Calculated properties

Q: What does HSE06 at r2SCAN's lattice give for an O_i-C_i pair in 4H-SiC (P63mc) (polytype 4H, defect charge -2, local symmetry C1)?
A: The C–O bond length at the defect is 1.416 Å.

Q: What does rev-vdW-DF2//r2SCAN+rVV10 give for the reaction Ru(EtCp)2 → Ru(EtCp)* + EtCp* (dissociative adsorption) on uncovered Ru(0001) surface (slab model with a 1.01 nm² lateral cell) (remark: r2SCAN+rVV10 missed its lab check on barriers; a higher saddle may lie on the way; crowded by its periodic images; the saddle covers only a later part of the step)?
A: The barrier height with respect to an intermediate is 0.41 eV, the transition state energy with respect to the isolated reactants is -1.70 eV and the Ea,overall (largest energy increase from any state to a later one) is 0.41 eV.

Task: estimate the RPBE//rev-vdW-DF2 result for Co(acac)3 adsorbed on Co/Si-terminated CoSi(100) precovered with 3.8 I per nm² (1.56 nm² cell, acac: acetylacetonate) (remark: the same calculation in rev-vdW-DF2 missed its lab check on clean surfaces; the search may have missed a lower arrangement of the layer).
Answer: E_ads (negative if bound) 2.51 eV and coverage-induced change in adsorption energy from the clean surface (positive if weaker) 1.71 eV

Q: What does r2SCAN with HSE06 band edges give for the point defect As_O in alpha-quartz GeO2 (P3121) (remark: not converged with the cell's size; an unsure finite-size correction; the host's gap may be too narrow; this method missed its lab check)?
A: The (5+/3+) charge transition level above the VBM is 1.63 eV and the (5+/3+) charge transition level below the CBM is 3.86 eV.

Task: estimate the DFT (r2SCAN) result for the (111) face of cubic TaN (Fm-3m) (slab thickness 17.8 Å, surface cell 1×1, ions relaxed, plane spacing d = 1.27 Å at the cut, as-cut terminations Ta and N, Ta side, Ta atom at depth 2.28 Å (outermost atom at 0)) (remark: in r2SCAN the structure is unstable, or nearly so, even before it's strained; may depend on the slab's thickness; the slab may have begun to change phase, so it may depend on the thickness; the clean faces are a reconstruction, which may need heat to form; the slab has begun to turn into another phase).
Answer: z − z_bulk (z along the outward surface normal) 0.41 Å, in-plane displacement from the bulk position 1.77 Å, Bader effective charge Q 1.76 e and closest Ta-N contact 2.143 Å

Q: What does TASK on r2SCAN geometries give for cubic BN (F-43m) with C/(C+N) = 6.25% (5.3×10²¹ cm⁻³) (without spin-orbit coupling, periodic arrangement of neutral dopant atoms, undoped bulk r2SCAN cell dimensions) (remark: not checked against measurements)?
A: The impurity scattering potential for holes (rms matrix element times cell volume) at q = 1.23 Å⁻¹ and 0.47 eV from the valence band edge is 81 eV Å³.

Task: estimate the DFT (r2SCAN) result for Sc on Al's site next to interstitial N in wurtzite AlN (P63mc) (charge -1) (remark: such values missed their lab check, which had only other elements).
Answer: ΔEB(Al 2p) w.r.t. perfect bulk (initial-state approx., 1 atom, 2.4 Å from defect center) -0.78 eV, ΔEB(Al 2p) w.r.t. perfect bulk (initial-state approx., 1 atom, 2.5 Å from defect center) -0.99 eV, Al 2p binding energy shift from the defect-free crystal in the initial-state approximation, for one atom 2.9 Å from the defect centre (lower value of 2 site types at this distance) -1.00 eV, initial-state Al 2p core-level shift (CLS, binding-energy scale) from pristine bulk for one atom in the shell 2.9 Å from the defect center, higher in value of the shell's 2 site classes -0.56 eV, ΔEB(Al 2p) w.r.t. perfect bulk (initial-state approx., 1 atom, 3.6 Å from defect center) -0.35 eV and ΔEB(Al 2p) w.r.t. perfect bulk (initial-state approx., 1 atom, 3.8 Å from defect center) -0.43 eV

Task: estimate the result of a mean-field microkinetic model on rev-vdW-DF2 (worse than guessing on published processes) for thermal ALD of TiAl on Al-terminated γ-TiAl(110) from Ti(N(CH3)2)2Cl2, then Al(CH3CH(CH2)CH3)3 (doses: 10 Pa for 2 s then 100 Pa for 10 s, with 5 s purges) (remark: this model missed its lab check; growth from the precursor alone may be false; the model has no sink for the precursor's carbon, so any that stays limits growth; saturation is unsure, as dense layers rebuild the surface; growth, off the film's composition, with solid AlN favoured; the co-reactant alone keeps depositing its own metal).
Answer: net Al gain per ALD cycle at a substrate temperature of 300 °C 2.7 atoms/nm²

Q: What does B3LYP-D4/C-PCM with no outer waters give for aqueous [VO(C3H2O4)(H2O)3] (distorted octahedral, doublet, ligand bound by 2 carboxyl O; ligand, in any protonation state: malonate)?
A: The harmonic wavenumber of the highest-frequency mode is 3835 cm^-1.

Q: What does ωB97X-D3(BJ) give for the gas-phase proton-transfer reaction TiH2Cl2 + H2 → TiH3Cl + HCl?
A: The Ti-H distance (new bond, first product) is 1.68 Å, the first-product Mayer bond order for the newly created Ti–H bond is 0.97, the Hirshfeld charge of Ti in the first product is 0.52 e, the length of the newly formed H–Cl bond in the second product is 1.28 Å and the H–Cl Mayer bond order in the second product (new bond) is 0.99.

Task: estimate the transition-state theory on rev-vdW-DF2//r2SCAN+rVV10 result for the etch step (*O)SiF3 + HCl(g) → *OH + SiClF3(g) (HCl breaking the last Si-O back bond; once the site has reacted with 2 HF) on α-cristobalite SiO2(101) with 4.9 NH2 per nm² (simulation box with 1.63 nm² in-plane area) (remark: r2SCAN+rVV10 missed its lab check on barriers; a higher saddle may lie on the way; a proton is already shared or passed in the adsorbed state; the surface is metastable, as it has a lower form).
Answer: decadic logarithm of the barrier-crossing rate constant in s⁻¹ from the adsorbed state at 25 °C -14.9, decadic logarithm of the barrier-crossing rate constant in s⁻¹ from the adsorbed state at 250 °C -2.9 and decadic logarithm of the barrier-crossing rate constant in s⁻¹ from the adsorbed state at 600 °C 3.5

Q: What does r2SCAN+rVV10 give for the etch step (*Ge)(*GeH)GeI2 + HI(g) → (*Ge)GeI3 + *GeH2 (HI breaking the Ge-Ge chain bond; once the site has reacted with 1 HI) on Ge(110), with one H on each top Ge atom (1.36 nm² cell)?
A: The ZPE(adsorbed reactant state) − ZPE(separated reactants) is 0.03 eV.